crystal & symmetry & case & functional & result \\
\hline
Sc$_{2}$MnNi$_{2}$ & #12 & Pt incorporated on the Ni sublattice ($\mathrm{Pt_{Ni}}$), 1 in 12 & PBEsol & electronic DOS in a window of about ±0.4 eV centered on the Fermi energy 0.944 states/eV per atom; spin polarisation of the electronic states near the Fermi level 0.04 %; total magnetic moment per cell 0.132 Bohr magnetons; largest local magnetic moment (spin contribution) 2.999 Bohr magnetons \\
YAuBi$_{2}$ & #123 & neutral missing Y atom ($\mathrm{v_{Y}}$), 32-atom cell & r2SCAN & electronic DOS in a window of about ±0.4 eV centered on the Fermi energy 0.472 states/eV per atom \\
Au3Ag7Sn & P3m1 & neutral Sn interstitial, 33-atom cell & rev-vdW-DF2 & electronic DOS in a window of about ±0.4 eV centered on the Fermi energy 0.295 states/eV per atom \\
TiBiAl$_{2}$O$_{6}$ & #146 & Hf incorporated on the Ti sublattice ($\mathrm{Hf_{Ti}}$), 1 in 4 & BEEF-vdW & electronic DOS in a window of about ±0.4 eV centered on the Fermi energy 0.231 states/eV per atom; spin polarisation of the electronic states near the Fermi level 95.13 %; total magnetic moment per cell 3.999 Bohr magnetons; largest local magnetic moment (spin contribution) 1.110 Bohr magnetons \\
Y$_{5}$NiPb$_{3}$ & #193 & neutral Y-on-Pb antisite defect ($\mathrm{Y_{Pb}}$), 36-atom cell & HSE12s & electronic DOS in a window of about ±0.4 eV centered on the Fermi energy 0.611 states/eV per atom \\
Ti$_{5}$NiSb$_{3}$ & #193 & Hf incorporated on the Ti sublattice ($\mathrm{Hf_{Ti}}$) (8-fold site), 1 in 20 & HSE06 & electronic DOS in a window of about ±0.4 eV centered on the Fermi energy 0.457 states/eV per atom \\
YCu2Al3 & P6/mmm & - & r2SCAN & electronic DOS in a window of about ±0.4 eV centered on the Fermi energy 0.256 states/eV per atom \\
PdZrWSe$_{6}$ & - & Cl incorporated on the Se sublattice ($\mathrm{Cl_{Se}}$) (site 4 of 6) in a sheet, 1 in 18 & LDA & electronic DOS in a window of about ±0.4 eV centered on the Fermi energy 0.271 states/eV per atom \\
Ir5In3 & Cmmm & - & PBEsol & electronic DOS in a window of about ±0.4 eV centered on the Fermi energy 0.921 states/eV per atom; Voigt–Reuss–Hill shear modulus 83.53 GPa; modulus of elasticity (Hill average) 223.8 GPa; Poisson's ratio (Voigt–Reuss–Hill average) 0.340 \\
Ti3NbCo8 & Cm & Ag substituting for Ti (next to 12 Co and 4 Ti), 1 in 9 & r2SCAN & electronic DOS in a window of about ±0.4 eV centered on the Fermi energy 1.315 states/eV per atom \\
Nb4AlC3 & P63/mmc & - & LDA & electronic DOS in a window of about ±0.4 eV centered on the Fermi energy 0.308 states/eV per atom \\
VPt$_{3}$Te$_{8}$ & #164 & - & r²SCAN+D3(BJ) & electronic DOS in a window of about ±0.4 eV centered on the Fermi energy 0.431 states/eV per atom; spin polarisation of the electronic states near the Fermi level 42.51 %; largest local magnetic moment (spin contribution) 2.174 Bohr magnetons \\
La5Pd5Zn2 & C2/m & neutral Zn vacancy, 36-atom cell & HSEsol & electronic DOS in a window of about ±0.4 eV centered on the Fermi energy 0.544 states/eV per atom \\
Au$_{3}$Ag$_{3}$Al$_{2}$ & #189 & neutral interstitial O ($\mathrm{O_{i}}$), 24-atom cell & HSE06 & electronic DOS in a window of about ±0.4 eV centered on the Fermi energy 0.163 states/eV per atom \\
Ca$_{2}$MgAl$_{3}$ & #166 & - & r2SCAN & electronic DOS in a window of about ±0.4 eV centered on the Fermi energy 0.496 states/eV per atom \\
Ta$_{5}$V$_{5}$Si$_{6}$ & #38 & - & PBEsol & electronic DOS in a window of about ±0.4 eV centered on the Fermi energy 0.710 states/eV per atom \\
PdAuO2 & P63/mmc & - & r²SCAN+SOC & electronic DOS in a window of about ±0.4 eV centered on the Fermi energy 0.571 states/eV per atom \\
La4Au2Ag3 & P-3m1 & neutral Ag vacancy (11-fold site), 36-atom cell & r2SCAN & electronic DOS in a window of about ±0.4 eV centered on the Fermi energy 0.731 states/eV per atom \\
Ba$_{2}$Co$_{3}$O$_{5}$ & #71 & - & OFR2 & electronic DOS in a window of about ±0.4 eV centered on the Fermi energy 0.604 states/eV per atom; spin polarisation of the electronic states near the Fermi level -51.66 %; largest local magnetic moment (spin contribution) 2.155 Bohr magnetons \\
ordered Sn$_{0.25}$Si$_{0.25}$Ge$_{0.5}$ & #156 & - & PBEsol & electronic DOS in a window of about ±0.4 eV centered on the Fermi energy 0.124 states/eV per atom \\
NiAs-type SnCu & - & - & LDA & electronic DOS in a window of about ±0.4 eV centered on the Fermi energy 0.349 states/eV per atom \\
Co3Ni3Cu4 & P3m1 & Ir substituting for Co (next to 9 Co and 3 Cu), 16.7% Ir & r2SCAN & electronic DOS in a window of about ±0.4 eV centered on the Fermi energy 0.740 states/eV per atom; total magnetic moment per cell 13.12 Bohr magnetons; largest local magnetic moment (spin contribution) 2.003 Bohr magnetons \\
Ru4Al & I4/m & - & PBEsol & electronic DOS in a window of about ±0.4 eV centered on the Fermi energy 1.158 states/eV per atom \\
Ca$_{4}$RhPd$_{3}$ & #123 & neutral Pd-on-Rh antisite defect ($\mathrm{Pd_{Rh}}$), 32-atom cell & HSE06 & electronic DOS in a window of about ±0.4 eV centered on the Fermi energy 0.316 states/eV per atom \\
HfZr$_{5}$C$_{5}$ & #2 & neutral missing C atom ($\mathrm{v_{C}}$) (site 2 of 3), 33-atom cell & PBEsol & electronic DOS in a window of about ±0.4 eV centered on the Fermi energy 0.347 states/eV per atom \\
B2 NiAl & Pm-3m & Cd substituting for Ni, 1 in 16 & HSE06 & electronic DOS in a window of about ±0.4 eV centered on the Fermi energy 0.294 states/eV per atom \\
Ti$_{6}$ZnTe$_{2}$ & #189 & - & MN15-L & electronic DOS in a window of about ±0.4 eV centered on the Fermi energy 0.740 states/eV per atom \\
Pt6PdSn & P4/mmm & Ga substituting for Sn, 1 in 4 & r2SCAN & electronic DOS in a window of about ±0.4 eV centered on the Fermi energy 0.930 states/eV per atom \\
TiRuAl$_{5}$ & #123 & Co incorporated on the Ru sublattice ($\mathrm{Co_{Ru}}$), 1 in 4 & MS-PBEl & electronic DOS in a window of about ±0.4 eV centered on the Fermi energy 0.409 states/eV per atom \\
In$_{5}$S$_{7}$ & #12 & - & r²SCAN+SOC & electronic DOS in a window of about ±0.4 eV centered on the Fermi energy 0.144 states/eV per atom \\
NbIr & P4/mmm & Ta substituting for Nb, 1 in 16 & MGGAC & electronic DOS in a window of about ±0.4 eV centered on the Fermi energy 0.800 states/eV per atom \\
Ti$_{3}$PtSi$_{4}$ & #6 & neutral missing Ti atom ($\mathrm{v_{Ti}}$) (site 2 of 3), 32-atom cell & vdW-DF & electronic DOS in a window of about ±0.4 eV centered on the Fermi energy 0.582 states/eV per atom \\